In3Tm5 [No. 193]
functional: r²SCAN
density: 8.95 g/cm³

ZnCdSe2 [No. 62]
functional: r2SCAN+rVV10
density: 5.74 g/cm³

Zn7NiLa2 [No. 115]
functional: r²SCAN
density: 7.02 g/cm³

Pd2PTe2 [No. 194]
functional: r2SCAN+rVV10
density: 7.98 g/cm³

Ba2YbReO6 [Fm-3m]
functional: r²SCAN
density: 8.36 g/cm³

V2CaO4 [No. 1]
functional: r2SCAN+U
density: 4.04 g/cm³

C3H11AlOSi [No. 15]
functional: r2SCAN+rVV10
density: 1.15 g/cm³

Pd3YbB [No. 221]
functional: r²SCAN
remark: elastically unstable
density: 10.7 g/cm³

LaMoO4 [I41/a]
functional: r2SCAN+U
remark: elastically unstable
density: 5.81 g/cm³

In3Ag4MgBa2 [No. 115]
functional: r²SCAN
density: 6.63 g/cm³

NbAlBa2S6 [No. 166]
functional: r²SCAN
density: 4.22 g/cm³

V4Mn3GdO12 [No. 148]
functional: r2SCAN+U
density: 5.78 g/cm³

Bi3TeO7 [No. 20]
functional: r²SCAN
density: 8.54 g/cm³

VAgSrO4 [No. 11]
functional: r²SCAN
remark: elastically unstable
density: 4.91 g/cm³

Ca2Pd4GeP3 [P-4m2]
functional: r²SCAN
density: 6.37 g/cm³

WS2 [P-6m2]
functional: r2SCAN+rVV10
remark: elastically unstable
density: 6.93 g/cm³
measured: WS2 (molybdenite, P63/mmc): density = 7.7325 g/cm³ (299 K, X-ray diffraction)